DFT results

We ran DFT-r2SCAN on Ta₂BP in P6₃/mmc, no. 194 and found that its Ta 5d contribution to N(EF) in states per eV per Ta atom is 0.35, its B 2p contribution to N(EF) in states per eV per B atom is 0.052 and its P 3p contribution to N(EF) in states per eV per P atom is 0.051.
We ran r2SCAN+rVV10 on Ba4BiAsBr2 in P2/m and found that its volume is 40.3 A^3/atom.
When RaMoF5 in P212121 is calculated with r2SCAN+U, the volume is 15.8 A^3/atom.
When Au₂SiS₃ in Cmc2₁, no. 36 is calculated with DFT-HSE06, the computed smallest direct gap is 2.32 eV, the computed Eg (with SOC) is 1.76 eV and the computed direct gap Eg,dir with spin-orbit coupling included is 2.19 eV.
We ran DFT-r2SCAN on K₄B₁₀O₁₉H₄ in C2/c, no. 15 and found that its computed energy band gap is 5.84 eV.
When NHS₂O₄Cl₂ in P2₁/c, no. 14 is calculated with r2SCAN+rVV10, the mean Bader effective charge QB of N is -1.56 e, the mean Bader effective charge QB of H is 0.55 e, the mean Bader effective charge QB of S is 3.35 e, the mean Bader effective charge QB of Cl is -0.19 e and the mean Bader effective charge QB of O is -1.33 e.
When NiPbSr₂O₅ in Cmc2₁, no. 36 is calculated with r2SCAN+U, the net magnetic moment μ is 0.00 μB per atom.
When PuYRb₂Te₄ in P2/m, no. 10 is calculated with r2SCAN+rVV10, the m*_DOS (electrons) is 13 m0, the conduction band effective density of states Nc at 300 K is 1.1e+21 per cm³, the energy distance to the next-lowest conduction band with the same spin orientation is 0.03 eV, the effective hole mass is 0.70 m0, the density-of-states mass md* for holes is 0.93 m0 and the effective DOS Nv (T = 300 K) is 2.2e+19 per cm³.
We ran DFT-r2SCAN on RuIn₃Rb₃O₈ in R-3m, no. 166 and found that its net magnetic moment μ is 0.00 μB per atom.
We ran DFT-r2SCAN on Ag8SiS6 in Pna21 and found that its bulk modulus B is 50.0 GPa.
When ZnAuTi in P-62m, no. 189 is calculated with DFT-r2SCAN, the volume is 16.1 A^3/atom.
When Co₄ScP₂ in P4₂/mnm, no. 136 is calculated with DFT-r2SCAN (remark: With all its spins parallel, the crystal lies 17 meV per spin above this order in r2SCAN, which is far less than in the model. So its spins don't follow the model, and none of these values can be relied on), the AFM ordering temperature (TN) is 450 K, the mean-field ordering temperature is 625 K, the Weiss constant θ is 357 K, the magnon bandwidth is 605 meV, the highest magnon speed is 43 km/s and the minimum spin-wave velocity is 32 km/s.
When Li2MnH5 in Pmn21 is calculated with DFT-r2SCAN, the average electron effective mass is 2.80 m0.
We ran r2SCAN+rVV10 on NaFr₂As in P6₃/mmc, no. 194 and found that its volume is 43.3 A^3/atom.
We ran DFT-r2SCAN on B2 AlRh and found that its electron occupation of the 4d subshell per rhodium atom is 8.5, its occupied Rh 4d band center relative to the Fermi level is -3.64 eV, its electron occupation of the 3p subshell per aluminum atom is 2.0 and its occupied Al 3p band center relative to the Fermi level is -4.92 eV.
When Ir₄Ta₃LiSb₄ in I-42m, no. 121 is calculated with r2SCAN shifted to the HSE06 gap, the computed optical absorption onset relative to Eg is 0.75 eV, the photon energy at which the direct absorption coefficient reaches 10 μm⁻¹ is 2.55 eV, the absorption coefficient at 589 nm from direct transitions is 3.3 per μm and the ideal solar cell efficiency for a 0.5 μm thick absorber with direct absorption only is 12.3 %.
When U3O8 in Cmmm is calculated with r2SCAN+U, the E_f is -3.37 eV atom⁻¹. In experiments on U3O8 (alpha), the formation enthalpy is -3574.8 kJ/mol (298 K).
We ran DFT-r2SCAN on RuMn₃Nb₂ in P6₃/mmc, no. 194 and found that its magnitude of CQ(Mn) is 17.9 MHz, its highest Mn NQR frequency is 5.29 MHz, its electric field gradient Vzz at Ru is -2.66 ×10²¹ V/m², its EFG asymmetry (Ru) is 0.25, its magnitude of CQ(Ru) is 29.6 MHz and its highest Ru NQR frequency is 8.77 MHz.
We ran r2SCAN+U on Cr₄Cu₂CaBa₄F₂₈ in C2, no. 5 and found that its Pugh's ductility index (B/G) is 2.47, its longitudinal speed of sound is 4.10 km/s, its transverse acoustic velocity is 2.10 km/s, its average sound velocity is 2.35 km/s, its Debye temperature is 292 K and its κL,min is 0.80 W/m·K.
When In₂AgSr in R-3m, no. 166 is calculated with DFT-r2SCAN, the unscreened free-carrier plasma energy ħω_p is 4.55 eV, the minimum principal-axis bare plasma energy ħω_p,min is 2.59 eV, the energy of the lowest plasmon mode is 10.47 eV, the −ε1/ε2 at 633 nm is 0.31, the solar-weighted absorptance of an optically thick sample is 43 % and the daylight transmission at 10 nm thickness is 44 %.
When Sn₄CaSr in F-43m, no. 216 is calculated with DFT-r2SCAN, the mean Bader effective charge QB of Sr is 1.32 e, the mean Bader effective charge QB of Ca is 1.35 e and the mean Bader effective charge QB of Sn is -0.67 e.
We ran DFT-r2SCAN on CdYCaNaF₈ in I-4m2, no. 119 and found that its electric field gradient Vzz at F is 2.54 ×10²¹ V/m² and its EFG asymmetry (F) is 0.94.
When La2UPuN6 in P21/c is calculated with DFT-r2SCAN, the magnitude of the spin contribution to the plutonium magnetic moment in the presence of SOC is 1.75 μB and the spin contribution to the total magnetic moment with SOC is 1.87 μB per formula unit.
We ran DFT-r2SCAN on NiIr3 in R-3m and found that its magnetisation μ0M is 0.16 T and its spin polarisation at the Fermi level is -23 %.